DFT results

## bare RuAl(110), Cl atom (in Cl2MoO2; bonded to Mo, and to Ru of the surface) of reacted MoO2Cl2 (split into Cl2MoO (on Al and Ru) and O (on Al and Ru)), coverage 1.00 per nm²
PBEsol ΔSCF on r²SCAN+rVV10 geometries results
remark: not checked against measurements; other products may be lower
ΔBE(Cl 2p3/2) vs. Cl bonded to Mo in MoO2Cl2(g) (adsorbate-free surface work function Φ added): -2.89 eV

## amorphous Al2O3 with 7.2×10¹⁴ OH/cm², reaction [C8H17S]* + Mo(CO)6 → [C8H17S]Mo(CO)5* + CO at a full inhibitor layer of 1-octanethiol (bound by OctSH + OH* → C8H17S* + H2O; 4.5 per nm²), less one molecule per cell,, slab cell with a surface area of 1.11 nm²
rev-vdW-DF2//r²SCAN+rVV10 results
remark: not checked against measurements; an unconfirmed saddle; one patch of a glass that a learned potential made; the slab has a lower form
energy of the transition state with respect to the separated reactants: 2.23 eV
Ea from the adsorbed state: 2.62 eV